Computed values

The reaction O-H* + Hf(NMe2)4 → O-Hf(NMe2)3* + HNMe2 (Hf(NMe2)4 = tetrakis(dimethylamido)hafnium) at a full inhibitor layer of benzotriazole (bound by benzotriazole + OH* → C6H4N3* + H2O; 4.2 per nm²) on amorphous HfO2 with 6.7 OH per nm² (1.19 nm² cell) was studied in optB88-vdW//r²SCAN+rVV10 (remark: not checked against measurements; a higher saddle may lie on the way; a surface atom is drawn up, over an unknown barrier; an unconfirmed saddle; one patch of a glass that a learned potential made), where its saddle-point energy relative to the isolated reactants equals 2.12 eV, its ETS − EIS, with the adsorbed state as initial state (IS) equals 3.20 eV and its ETS(inhibited) − ETS(uninhibited), each at its best site equals 4.13 eV.
Within rev-vdW-DF2//r²SCAN+rVV10, the reaction Mo(NtBu)2(NMe2)2 → Mo(NtBu)(NMe2)2* + NtBu* (Mo(NtBu)2(NMe2)2 = bis(tert-butylimido)bis(dimethylamido)molybdenum) at a full inhibitor layer of butanethiol (bound by BuSH → C4H9S* + ½ H2; 6.1 per nm²), less one molecule per cell, on pristine W(110) (1.48 nm² cell) (remark: not checked against measurements; a surface atom is drawn up, over an unknown barrier; from a constrained structure, not a true saddle; its electronic state is in doubt; the reference layer relaxed to a lower form) is found to have a saddle-point energy relative to the isolated reactants of 7.29 eV, an ETS − EIS, with the adsorbed state as initial state (IS) of 7.96 eV and an ETS(inhibited) − ETS(uninhibited), each at its best site of 11.75 eV.